DFT results

AlPtNi₄ (C2/m) by DFT (r2SCAN) => states at the Fermi level 0.90 per eV per atom
PuBi₂Cs₃Te₆ (C2/m) by r2SCAN+rVV10 => sizes of spin moments (with spin-orbit coupling, Pu) 4.80 μB, net spin moment (with spin-orbit coupling) 4.86 μB per formula unit
IrSm₂K₂O₇ (R-3c) by DFT (r2SCAN) => field gradient Vzz (K) -3.59 ×10²¹ V/m², field gradient's asymmetry (K) 0.00, quadrupole coupling size (K) 5.24 MHz, highest NQR line (K) 2.62 MHz
CrCl₃·6H₂O (R-3c) by hybrid DFT (HSE06) => theoretical band gap 5.04 eV
VSrHO₂ (P4/mmm) by DFT (r2SCAN) => distance to the next valence band of its spin 0.00 eV
Tm₁₅S₂₂ (C2/m) by DFT (r2SCAN) => bulk modulus 83 GPa
Zn₉Ni₂Sr₃ (Immm) by DFT (r2SCAN) => mean Bader charge (Sr) 1.33 e, mean Bader charge (Ni) -0.48 e, mean Bader charge (Zn) -0.34 e
Pa₂TlLi₃Se₆ (C2/m) by r2SCAN+rVV10 => nearest neighbours (Li–Se) 2.63 Å, nearest neighbours (Pa–Se) 2.72 Å, nearest neighbours (Tl–Se) 3.22 Å